DFT results

[r2SCAN meta-GGA] dhcp Co (space group P6_3/mmc): hyperbolic window width = 0.00 eV, interband ε_2 averaged over 800–2500 nm = 37
[r2SCAN shifted to the HSE06 gap] Ho2CrO6 (space group C2/c): refractive index in the long-wavelength limit = 2.25, high-frequency dielectric constant = 5.06, refractive index n (λ = 589 nm) = 2.36, Δn(λ → ∞) = 0.054, optical anisotropy Δn (589 nm) = 0.096, V-number = 13
[r2SCAN+U] BaNi2F6 (space group P-31m): bulk modulus B = 72 GPa
[r2SCAN+U+rVV10 shifted to the HSE06 gap] VBr3 (space group P-1): computed absorption onset relative to the band gap = 0.22 eV, direct optical absorption onset E_onset at 10 μm⁻¹ = 2.88 eV, 589 nm absorption coefficient due to k-conserving transitions = 0.00 per μm, photovoltaic efficiency limit of a 0.5 μm film from direct optical transitions = 12.4 %